Task: estimate the r2SCAN meta-GGA result for Na2TiTaAl4 in P4/mmm.
Answer: volume 18.8 Å³ per atom

Q: What does r2SCAN meta-GGA give for Pt₂Ni₃Co in No. 13?
A: The largest atomic moment is 2.09 μB, the magnetisation is 0.80 T, the size of the spin polarisation at Fermi level is 66 % and the lead of parallel spins over the best other order is 21 meV per magnetic atom.

Q: What does r2SCAN meta-GGA give for BaMg2(AsO4)2 in R-3?
A: The volume is 13.0 Å³ per atom.

Q: What does r2SCAN meta-GGA give for Zr₄AlN₃(101̄1) in No. 194?
A: The surface energy is 2.00 J/m².